Compound & Space group & Case & Theory & Remark & ⁹¹Zr Fermi contact term A$_{iso}$ [MHz] \\
\hline
monoclinic zirconium dioxide & P2$_{1}$/c & Sn incorporated on the Zr sublattice, charge +1, spin 1/2, about C1 symmetry, nucleus: Zr with 7 O at 2.04 to 2.25 Å, 2.22 Å from the atom with the most spin & PBEsol on HSE06 geometries & the isotropic part is numerically unsure by about 3 MHz; the isotropic part lacks core polarization & 5.88 \\
HZO & Pc & O vacancy, polar orthorhombic phase, Hf and Zr in alternate (001) planes, charge +1, spin 1/2, on the O site with 1 Hf and 2 Zr at a mean 2.11 Å, about C1 symmetry, nucleus: Zr with 6 O at 2.10 to 2.22 Å, with the most spin & r²SCAN on HSE06 geometries & the isotropic part is numerically unsure by about 3 MHz; the isotropic part lacks core polarization; in a test radical the isotropic part was over 25% off the all-electron value & -115 \\